HSE06 on r2SCAN geometries gives S-doped AlSb (F-43m, 6.25% of Sb sites substituted, 1.1×10²¹ cm⁻³) (periodic array of neutral dopants, at the undoped r2SCAN+rVV10 lattice, no spin-orbit coupling) (remark: not checked against measurements; its carriers are neither clearly free nor bound) a VBM energy of the doped crystal relative to the pristine VBM, after alignment at the host cores of -0.097 eV, a spectral weight retained by the valence band edge of 90 % and a S share of the VB edge of 1.1 %.
r2SCAN predicts that interfacial Ar in the coincidence cell of Cu(111) on Ta-terminated trigonal Ta2N(0001) (one solute atom per 0.72 nm², matched at 13:9 surface cells, rotated by 13.9°, Ta2N strained by -1.2% and -1.2%) (remark: not checked against measurements; an idealized interface, with no sites tried inside the Ta2N; the conductor would break within itself first) has an E_seg,FS (solute, bulk Cu substitutional site to Cu fracture surface, negative if bound) of -6.03 eV.